{"compound": "elementary step CH3C(C)C(C)CH2* + * → CH2C(C)C(C)CH2* + H* on Ru(10-15)", "method": "harmonic transition-state theory on optB88-vdW//rev-vdW-DF2", "remark": "the same calculation in rev-vdW-DF2 missed its lab check on barriers", "log10 of the forward rate constant in s⁻¹ (200 °C)": 5.0, "log10 of the forward rate constant in s⁻¹ (300 °C)": 6.4, "log10 of the forward rate constant in s⁻¹ (400 °C)": 7.3, "log10 of the backward rate constant in s⁻¹ (300 °C, per site at unit coverages)": 4.5}
{"compound": "CH3CH2CH3_ads → CH3CHCH3_ads + H_ads on silicon-terminated tetragonal WSi2(112)", "method": "harmonic transition-state theory on optB88-vdW//rev-vdW-DF2", "remark": "the same calculation in rev-vdW-DF2 missed its lab check on barriers", "log10 of the forward rate constant in s⁻¹ (200 °C)": -2.4, "log10 of the forward rate constant in s⁻¹ (300 °C)": 0.0, "log10 of the forward rate constant in s⁻¹ (400 °C)": 1.7, "log10 of the backward rate constant in s⁻¹ (300 °C, per site at unit coverages)": -6.9, "log10 of the reaction probability per collision from the gas (300 °C)": -11.7}
{"compound": "dissociation of adsorbed BH2OC(CH3)(CHC(CH3)(O)) into adsorbed BHOC(CH3)(CHC(CH3)(O)) and an adsorbed H atom on the (110) surface of Mo", "method": "harmonic transition-state theory on r2SCAN+rVV10//rev-vdW-DF2", "remark": "the same calculation in rev-vdW-DF2 missed its lab check on barriers", "log10 of the forward rate constant in s⁻¹ (200 °C)": 10.7, "log10 of the forward rate constant in s⁻¹ (300 °C)": 11.3, "log10 of the forward rate constant in s⁻¹ (400 °C)": 11.8, "log10 of the backward rate constant in s⁻¹ (300 °C, per site at unit coverages)": 9.1, "log10 of the reaction probability per collision from the gas (300 °C)": 0.0}
{"compound": "IrF6(ads) → IrF5(ads) + F(ads) on Ir(111) at a F precoverage of 9.7 nm⁻²", "system": "slab area 1.03 × 10⁻¹⁴ cm² per cell", "method": "harmonic transition-state theory on RPBE//rev-vdW-DF2", "remark": "may be too fast, as any rise to the separated fragments isn't counted", "log10 of the forward rate constant in s⁻¹ (200 °C)": 5.3, "log10 of the forward rate constant in s⁻¹ (300 °C)": 6.6, "log10 of the forward rate constant in s⁻¹ (400 °C)": 7.5, "log10 of the reaction probability per collision from the gas (300 °C, if the layer doesn't block it)": -5.5}
{"compound": "the reaction (MeCp)* → cyclo[C(CH2)CHCHCHCH]* + H* on Rh(211)", "method": "harmonic transition-state theory on optB88-vdW//rev-vdW-DF2", "remark": "the same calculation in rev-vdW-DF2 missed its lab check on barriers", "log10 of the forward rate constant in s⁻¹ (200 °C)": 8.5, "log10 of the forward rate constant in s⁻¹ (300 °C)": 9.2, "log10 of the forward rate constant in s⁻¹ (400 °C)": 9.7, "log10 of the backward rate constant in s⁻¹ (300 °C, per site at unit coverages)": 6.0}
{"compound": "AlClI(a) → AlCl(a) + I(a) on NiAl(110)-Al/Ni", "method": "harmonic transition-state theory on RPBE//rev-vdW-DF2", "log10 of the forward rate constant in s⁻¹ (200 °C)": 9.0, "log10 of the forward rate constant in s⁻¹ (300 °C)": 9.7, "log10 of the forward rate constant in s⁻¹ (400 °C)": 10.2, "log10 of the backward rate constant in s⁻¹ (300 °C, per site at unit coverages)": 9.1}